Calculated properties

* strontium metaplumbate (R-3, no. 148): r²SCAN+rVV10 (remark: doubtful) hole eff. mass (directional harmonic avg.) 2.167 m0
* Bi2Al5As2Sb (R3m, no. 160): B1WC theoretical band gap Eg 0.69 eV
* Y2Se2Te (Immm, no. 71): HSE12 theoretical band gap Eg 2.49 eV
* KScC2O6 (R-3): r²SCAN static dielectric constant κ 7.8
* ordered RbSe0.75S0.25 (P3m1, no. 156): MACE-MPA-0 (machine-learned potential) Voigt–Reuss–Hill shear modulus 7.95 GPa, aggregate Young's modulus Y (VRH) 20.26 GPa, elastic stiffness coefficient c11 30.36 GPa, elastic stiffness coefficient c12 15.56 GPa, elastic stiffness coefficient c13 7.55 GPa, elastic stiffness coefficient c33 19.46 GPa
* PtY2Si (Amm2, no. 38): PET-OMAD-S (machine-learned potential) Voigt–Reuss–Hill shear modulus 41.55 GPa, aggregate Young's modulus Y (VRH) 108.5 GPa, νH 0.306, longitudinal acoustic velocity (polycrystalline average) 4.404 km s⁻¹, transverse elastic wave velocity in the polycrystal 2.328 km s⁻¹, θD from elastic constants 277.7 K
* InCaO2I (C2/m, no. 12): r²SCAN theoretical band gap Eg 2.35 eV
* GaAl2Zr (I4/mmm, no. 139): PET-OMAD-S (machine-learned potential) cell volume per atom 17.2 Å^3/atom
* ordered PtS0.5Se0.5 (P-4m2, no. 115): r²SCAN compression modulus 130 GPa
* SnCd2Mg (P4/mmm, no. 123), on the lattice of MgAg2Sn: rSCAN theoretical band gap Eg 0.00 eV
* vanadium(IV) selenide (R3m, no. 160): HSE06+D3(BJ) lowest zone-center optical phonon frequency (negative if imaginary) 143.9 cm⁻¹
* ordered Si0.1Ge0.9 (I-4m2, no. 119), +0.8% uniaxial strain along [110]: r²SCAN0 cell volume per atom 22.2 Å^3/atom
* ordered In0.4Al0.6As0.4Sb0.6 (R3m, no. 160): HSEsol theoretical band gap Eg 0.32 eV
* ZrGeO4 (Cmmm): r²SCAN conduction-band effective mass 0.40 m0
* ordered In0.8Ga0.2As0.6Sb0.4 (R3m, no. 160), +1.5% biaxial strain in the (11-20) plane, other dimensions held: PET-OMAD-S (machine-learned potential) strain energy Es 4.617 meV per atom, mean biaxial stress (tension positive) 1.626 GPa
* MoSi2-type Zr2Pd (I4/mmm), +3% shear strain between [110] and [001]: r²SCAN electronic DOS in a window of about ±0.2 eV centered on the Fermi energy 0.644 states/eV per atom, mean Fermi velocity ⟨vF⟩ 4.478 10⁵ m/s, strain energy Es 3.371 meV per atom, shear stress τ 1.828 GPa
* SnBaK4Se2Te2 (Pm, no. 6): r²SCAN cell volume per atom 44.7 Å^3/atom
* Al4NiCuRh6 (I4/mmm, no. 139), -1.5% biaxial strain in the (100) plane: PET-OMat-S (machine-learned potential) strain energy Es 7.284 meV per atom, mean biaxial stress (tension positive) -6.027 GPa
* VTa2Si2Ge (Cmmm, no. 65): N12 formation energy -0.38 eV/atom
* W2SeS2Te (Cm), +0.5% uniaxial strain along [001]: r²SCAN theoretical minimum direct energy gap 0.692 eV
* HfSeTe (P3m1, no. 156), at 6 GPa: rVV10 cell volume per atom 25.0 Å^3/atom
* Y2La2O (P4/mmm, no. 123): HSE06 cell volume per atom 27.3 Å^3/atom
* InPd6Ta (P4/mmm, no. 123): PET-OMat-S (machine-learned potential) elastic stiffness coefficient c44 85.37 GPa, νH 0.306, longitudinal acoustic velocity (polycrystalline average) 4.677 km s⁻¹, transverse elastic wave velocity in the polycrystal 2.470 km s⁻¹, θD from elastic constants 326.5 K
* ZnPdSr2 (R3m, no. 160): r²SCAN+SOC formation energy -0.48 eV/atom